formula  system  method  remark  vacuum level difference between the polar faces (positive minus negative) [eV]
a free-standing (101) film of 8 cation layers cut from polar orthorhombic (Pca21) Hf0.5Zr0.5O2  polar axis c, Hf and Zr in alternate planes, with 3 HCl taken up on each face per 37 Å² cell  LDA on r2SCAN+rVV10 geometries  not checked against measurements; it may have no barrier to the lower form; sensitive to the arrangement of H; only metastable  -0.45